With DFT-HSE06, we obtain for the (110) facet of TcCs2Br6 (Fm-3m) (3.7 Å thick film) an electronic density of states near the Fermi level (within about 0.2 eV) of 0.630 states/eV per atom.

With MEAM (force field), we obtain for Co2FeCr (I-4m2) a single-crystal elastic constant C44 of 74.63 GPa, a ν (Hill average) of 0.366, a longitudinal acoustic velocity (polycrystalline average) of 5.818 km s⁻¹, a polycrystalline transverse sound velocity of 2.678 km s⁻¹ and a Debye temperature derived from elastic moduli of 399.1 K.

Calculations on Zn substituting for Ni (next to 4 Co and 8 Ni) in CoNi6Cu (P4/mmm) (1 in 24) with PET-OMat-S (machine-learned potential) yield a ΔE_sub of -0.23 eV.

With vdW-DF-cx, we obtain for Ag5Al4 (I4/mmm) an electronic density of states near the Fermi level (within about 0.2 eV) of 0.351 states/eV per atom.

Calculations on Sn substituting for Se (site 2 of 2) in 4Hb-TaSe2 (P63/mmc) (1 in 24) with DFT (LDA) yield an electronic density of states near the Fermi level (within about 0.4 eV) of 0.550 states/eV per atom.

Calculations on the (110) surface of B4CO4 (I-4) (16.1 Å film) with DFT-HSE06 yield a calculated direct band gap of 6.370 eV.

With DFT-PBEsol, we obtain for the O_i^× defect in Zn4Hg2SeTe5 (P3m1) (relative to the pure elements, supercell of 36 atoms) a formation energy E_f of -0.44 eV.

Calculations on a thin film exposing the (001) face of Ir3FeRu (thickness ≈ 10 Å, indices referred to the ordered cell, Pd substituted for the outermost Ir) with vdW-DF-C09 yield a vacuum work function of 5.05 eV.

With DFT-HSE06, we obtain for the (11-20) facet of Al2Ga3PSb4 (R3m) (6.4 Å thick film) a calculated direct band gap of 0.785 eV.

With TASK, we obtain for the (100) facet of Ge2Si (Cmc21) (film thickness: 11.8 Å, termination: H) a CBM depth below vacuum of 2.88 eV.

With DFT-PBEsol, we obtain for a thin film exposing the (111) face of Al2Ti6C (thickness ≈ 14 Å, indices referred to the ordered cell, Cd substituted for the outermost Al) an electronic density of states near the Fermi level (within about 0.2 eV) of 1.237 states/eV per atom, a degree of spin polarisation around E_F of -1.57 % and a max. atomic spin moment m_s of 0.323 μ_B.

With r2SCAN+D3(BJ), we obtain for PtSn2NbTe4Se4 (P2/m) an electronic density of states near the Fermi level (within about 0.4 eV) of 0.437 states/eV per atom.